PBE0@PBE run on tetragonal AlB3N4 (P-4m2), -2.25% (100) biaxial strain finished: theoretical band gap Eg = 5.09 eV
GGA-PBE run on hexagonal vanadium diboride finished: density of states within about 0.2 eV of the Fermi energy = 0.417 states/eV per atom, mean magnitude of the group velocity on the Fermi surface = 4.794 10⁵ m/s
r²SCAN run on hcp hafnium metal (P6_3/mmc) finished: ρλ product along [001] = 12.21 10⁻¹⁶ Ω m²
HSE run on 2H-zinc monosulfide, pressure: 16 GPa finished: theoretical band gap Eg = 4.25 eV [measured: ZnS (2H, P63mc) at ambient pressure: band gap 3.91 eV (2 K, gap at Gamma)]